CCSD(T)//ωB97X-D3(BJ) predicts that the gas-phase ion-pair formation e⁻ + TaO2Cl → TaOCl⁺ + O⁻ + e⁻ (remark: not checked against measurements) has a thermochemical threshold Eth(0 K) of 13.49 eV.

ωB97M-V//ωB97X-D3(BJ) predicts that the gas-phase dissociative electron attachment e⁻ + InMe3(PMe3) → InMe3⁻ + PMe3 (remark: not checked against measurements) has a thermochemical threshold Eth(0 K) of 0.49 eV.

CCSD(T)//ωB97X-D3(BJ) predicts that the gas-phase DI channel e⁻ + GeH₂I₂ → 2e⁻ + GeH₂I⁺ + I (remark: not checked against measurements) has a thermochemical threshold Eth(0 K) of 10.33 eV.

CCSD(T)//ωB97X-D3(BJ) predicts that the gas-phase DI channel e⁻ + B(SiCl₃)Cl₂ → 2e⁻ + B(SiCl₃)Cl⁺ + Cl (remark: not checked against measurements) has a thermochemical threshold Eth(0 K) of 12.27 eV.

r²SCAN-D4//ωB97X-D3(BJ) predicts that the gas-phase dissociative electron attachment e⁻ + BCl3(py) → BCl2(py) + Cl⁻ (py: pyridine) (remark: not checked against measurements) has a thermochemical threshold Eth(0 K) of -0.05 eV.

r²SCAN-D4//ωB97X-D3(BJ) predicts that the gas-phase dissociative electron attachment e⁻ + ReOF2 → ReOF + F⁻ (remark: not checked against measurements) has a thermochemical threshold Eth(0 K) of 2.32 eV.

B2GP-PLYP-D3(BJ)//ωB97X-D3(BJ) gives the gas-phase dissociative ionization e⁻ + GeCl3(dmae) → GeCl2(dmae)⁺ + Cl + 2 e⁻ (dmae: 2-dimethylaminoethoxo) (remark: not checked against measurements) a thermochemical threshold Eth(0 K) of 9.32 eV.

PBE0-D3(BJ)//ωB97X-D3(BJ) predicts that the gas-phase ion-pair formation e⁻ + ZnEt(NHtBu) → ZnEt⁻ + NHtBu⁺ (rearranged) + e⁻ (remark: not checked against measurements) has a thermochemical threshold Eth(0 K) of 7.39 eV.

r²SCAN-D4//ωB97X-D3(BJ) gives dissociative ionization of gaseous CHFI into CHI + F⁺ + 2 e⁻ by electron impact (remark: not checked against measurements; a ground state's spin is unsure) a thermochemical threshold Eth(0 K) of 22.64 eV.

PBE0-D3(BJ)//ωB97X-D3(BJ) predicts that the loss of H⁻ from BH₂F on gas-phase electron attachment to leave neutral BHF (remark: not checked against measurements) has a thermochemical threshold Eth(0 K) of 3.69 eV.

B2GP-PLYP-D3(BJ)//ωB97X-D3(BJ) predicts that the gas-phase dissociative electron attachment e⁻ + MoCl3(PMe3)2 → MoCl2(PMe3)2⁻ + Cl (remark: not checked against measurements; a ground state's spin is unsure) has a thermochemical threshold Eth(0 K) of 2.76 eV.

ωB97M-V//ωB97X-D3(BJ) predicts that the gas-phase dissociative electron attachment e⁻ + SnH3(NHtBu) → SnH3 + NHtBu⁻ (remark: not checked against measurements) has a thermochemical threshold Eth(0 K) of 2.14 eV.